LiNbFe2P2 in Pmma; DFT-PBEsol; E_form: -0.77 eV/atom
PbAuInO5 (lead gold indium oxide) in P2_12_12_1, #19; r²SCAN+rVV10; magnetic moment: 0.00 μ_B/atom